quartz (silicon dioxide) (P3_221), interstitial hydrogen atom adjacent to a substitutional carbon impurity at the silicon site, charge -1, C1 symmetry, local vibrational mode: the 5th highest of 6, mainly a stretch of O-C, in a phonon gap | r2SCAN (remark: its lab check passed, but had no case like this) | vibrational frequency in the harmonic approximation 992 cm⁻¹ | vibrational frequency in the harmonic approximation with the defect's C labelled as ¹³C rather than ¹²C 981 cm⁻¹ | ω_harm (¹⁶O→¹⁸O, one O at 1.41 Å from defect C) 970 cm⁻¹
OH/H-terminated Si(100)-(2×1) (one of each per dimer, all OH on the same side of the dimer row), band of the N-C stretch of CH3 bonded to N (mixed with the C-C stretch of CH3 bonded to C; the lower in wavenumber of 2 such; 3 modes per cell) at the reacting site after the step O-H* + Hf(NEtMe)4 → O-Hf(NEtMe)3* + HNEtMe, 1.2 nm² cell | PBEsol (remark: the product may have lower forms) | harmonic freq. (intensity-weighted avg.) 993 cm⁻¹
β-Si3N4(0001) (NH2: 6.0 nm⁻², NH: 6.0 nm⁻²), band of the C-H stretch of CH bonded to two C and Hf (8 modes per cell) at the reacting site after the step N-H* + Hf(MeCp)2Me(OMe) → N-Hf(MeCp)2(OMe)* + CH4, 1.5 nm² cell | r2SCAN+rVV10 (remark: such values missed their lab check in r2SCAN+rVV10; the product may have lower forms) | harmonic freq. (intensity-weighted avg.) 3223 cm⁻¹ | anharmonic frequency (Morse estimate) 3098 cm⁻¹ | harmonic frequency with H replaced by D 2388 cm⁻¹